InGaZnO$_4$ (amorphous, quench rate = 270 K/ps), O atom (bonded to 2 In and 2 Zn; to 2 In and 1 Zn without the defect; 2.42 Å from the defect) at interstitial H (charge -1; as a hydroxyl; nearest metals Zn at 2.4 Å, Zn at 2.4 Å, In at 2.5 Å, Ga at 2.6 Å and In at 2.6 Å); HSE06 on r2SCAN geometries (remark: such values missed their lab check; a learned potential made the glass; metals trap two of the electrons, and in HSE06 such forms are almost never as stable as charge +1); ¹⁷O quadrupole coupling constant (C_Q): 2.60 MHz